DFT results

Ba2YAuO6 [No. 225], neutral missing yttrium atom (v_Y), 40 atoms per supercell | DD-RSH-CAM | calculated widest gap near the Fermi level: 2.577 eV | calculated gap between filled and empty levels: 0.172 eV | net spin moment of the cell: 3 μB | largest spin moment on one atom: 0.490 μB
CdSn7O8 [No. 99], lithium substituting for tin (Li_Sn) (site 1 of 7), site fraction 1/14 | BEEF-vdW | density of states within about 0.4 eV of the Fermi level: 0.152 states/eV per atom